Simulation summary

formula & space group & system & functional & result \\
\hline
Ta7Fe6 & #166 & (10-11)-oriented surface, 12.5 Å film & PBEsol & density of states within about 0.2 eV of the Fermi level 1.273 states/eV per atom; spin polarisation near the Fermi level -13.54 %; largest spin moment on one atom 2.171 μB \\
ScAuZnAl & F-43m & (110) surface, 9.1 Å film & PBEsol & surface energy 1.23 J/m² \\